{"compound": "CdS", "space_group": "P63mc", "system": "Cd vacancy, site 2b at 1/3 2/3 0.83", "method": "r2SCAN+rVV10 with HSE06 band edges", "remark": "further charges may be stable", "luminescence band width at 300 K for capture of an electron by the defect with charge -1 [eV]": 0.38}
{"compound": "double perovskite strontium zinc tungstate", "space_group": "P2₁/c, No. 14", "system": "oxygen vacancy (VO), 4e (0.31, 0.24, 0.03), under optimal growth conditions for forming this defect", "method": "r2SCAN with HSE06 band edges", "remark": "further charges may be stable; The perfect crystal gains by a distortion that a defect or a carrier set off in another calculation, so it is probably unstable at 0 K, and these numbers are for the undistorted form", "defect formation energy at mid-gap [eV]": -0.23}
{"compound": "hexagonal Rb₂ThF₆", "space_group": "P6̄2m, No. 189", "system": "interstitial fluorine (Fᵢ)", "method": "DD-RSH-CAM", "(+/0) thermodynamic transition level above the valence band edge [eV]": 2.49, "donor ionization energy (+/0) [eV]": 10.17, "acceptor ionization energy (0/-) [eV]": 4.89, "(0/-) thermodynamic transition level below the conduction band edge [eV]": 7.78}
{"compound": "ScWO4", "space_group": "Cmmm", "system": "(131) surface, ending in O over O and ScW", "method": "r2SCAN+U", "energy of occupied surface states above the valence band maximum [eV]": 0.34, "direction-averaged surface stress (tensile positive) [N/m]": 0.8}
{"compound": "rhombohedral sodium lutetium sulfide", "space_group": "R3̄m, No. 166", "system": "nickel-for-lutetium substitution (NiLu), under the most favorable growth conditions for the defect", "method": "r2SCAN with HSE06 band edges", "formation energy E_f of the defect with charge +1 for a Fermi level at the top of the valence band [eV]": 0.55, "formation energy E_f of the defect with charge 0 for a Fermi level at the top of the valence band [eV]": 1.25, "formation energy E_f of the defect with charge -1 for a Fermi level at the top of the valence band [eV]": 2.20, "formation energy E_f of the defect with charge -2 for a Fermi level at the top of the valence band [eV]": 5.16, "formation energy E_f of the defect with charge -3 for a Fermi level at the top of the valence band [eV]": 8.55}
{"compound": "orthorhombic K₂AuSb", "space_group": "Cmcm, No. 63", "system": "(310) slab, outermost layer half a layer of K, subsurface Sb, half a layer of K and 2 Au", "method": "r2SCAN+rVV10", "outward shift δz of outer K atoms with respect to mid-slab [angstrom]": -0.32}
{"compound": "La2Si2O7", "space_group": "C2/m", "system": "F on O's site, site 4i at 0.36 0 0.71, in the growth that favours it most", "method": "r2SCAN with HSE06 band edges", "remark": "further charges may be stable", "defect formation energy at mid-gap [eV]": 0.42}
{"compound": "orthorhombic copper cadmium germanium selenide", "system": "lithium-for-cadmium substitution (LiCd), under the most favorable growth conditions for the defect", "method": "r2SCAN with HSE06 band edges", "defect formation energy at mid-gap [eV]": 0.22}